Calculated properties

Task: estimate the r²SCAN result for Gd5Sn4 [Pnma].
Answer: average Bader volume per Gd atom 21.3 Å³ and average Bader volume per Sn atom 38.2 Å³

Task: estimate the r²SCAN result for Ca₃AuAl₃Si₂ (calcium gold aluminum silicide) [P6̄2m, #189].
Answer: average Bader volume per Ca atom 13.4 Å³, average Bader volume per Au atom 36.8 Å³, average Bader volume per Al atom 12.7 Å³ and average Bader volume per Si atom 33.8 Å³

Task: estimate the r²SCAN result for the Pt-Cu-Ag compound PtCuAg [P3m1, #156].
Answer: average Bader volume per Pt atom 17.0 Å³, average Bader volume per Cu atom 11.8 Å³ and average Bader volume per Ag atom 15.3 Å³

Q: What does r²SCAN give for the Mg-Ta-Ni compound MgTa₂Ni₉ [P4/mmm, #123]?
A: The average Bader volume per Mg atom is 4.9 Å³, the average Bader volume per Ta atom is 12.3 Å³ and the average Bader volume per Ni atom is 12.6 Å³.

Task: estimate the r²SCAN+U result for MnIn₂TiO₆ (manganese indium titanium oxide) [R3, #146].
Answer: average Bader volume per Mn atom 10.1 Å³, average Bader volume per In atom 11.9 Å³, average Bader volume per Ti atom 7.0 Å³ and average Bader volume per O atom 12.9 Å³

Task: estimate the r²SCAN+U result for Ra₆PuO₈ (radium plutonium oxide) [Fm3̄m, #225].
Answer: average Bader volume per Ra atom 29.8 Å³, average Bader volume per Pu atom 16.6 Å³ and average Bader volume per O atom 18.1 Å³

Task: estimate the r²SCAN result for Y2Fe3Ru [P63/mmc].
Answer: average Bader volume per Y atom 15.1 Å³, average Bader volume per Fe atom 16.6 Å³ and average Bader volume per Ru atom 22.7 Å³

Q: What does r²SCAN give for Cu₃Ti₄O₁₂ (copper titanium oxide) [Im3̄, #204]?
A: The average Bader volume per Cu atom is 8.6 Å³, the average Bader volume per Ti atom is 6.9 Å³ and the average Bader volume per O atom is 11.8 Å³.

Task: estimate the r²SCAN result for the Tm-Au-Al compound TmAuAl [Pnma, #62].
Answer: average Bader volume per Tm atom 15.8 Å³, average Bader volume per Au atom 33.6 Å³ and average Bader volume per Al atom 10.5 Å³

Task: estimate the r²SCAN+U result for Cs2NaPuCl6 [I4/m].
Answer: average Bader volume per Cs atom 40.4 Å³, average Bader volume per Na atom 8.9 Å³, average Bader volume per Pu atom 20.0 Å³ and average Bader volume per Cl atom 35.5 Å³

Q: What does r²SCAN+rVV10 give for N₂O₁₄S₃ [Cc, #9]?
A: The average Bader volume per N atom is 6.1 Å³, the average Bader volume per S atom is 4.0 Å³ and the average Bader volume per O atom is 15.6 Å³.

Q: What does r²SCAN give for B19 VPt [Pmma]?
A: The average Bader volume per V atom is 9.7 Å³ and the average Bader volume per Pt atom is 19.0 Å³.

Q: What does r²SCAN give for Ti4FeCo [P4/mmm]?
A: The average Bader volume per Ti atom is 12.6 Å³, the average Bader volume per Fe atom is 17.8 Å³ and the average Bader volume per Co atom is 18.0 Å³.

Task: estimate the r²SCAN+rVV10 result for Y₂GaSb (yttrium gallium antimonide) [Cmcm, #63].
Answer: average Bader volume per Y atom 17.4 Å³, average Bader volume per Ga atom 31.1 Å³ and average Bader volume per Sb atom 41.5 Å³

Task: estimate the r²SCAN result for Ba₁₆Nb₅N₁₉ (barium niobium nitride) [P1̄, #2].
Answer: average Bader volume per Ba atom 26.1 Å³, average Bader volume per Nb atom 12.4 Å³ and average Bader volume per N atom 19.3 Å³

Task: estimate the r²SCAN result for Fe3Co [Cmmm].
Answer: average Bader volume per Fe atom 11.4 Å³ and average Bader volume per Co atom 11.6 Å³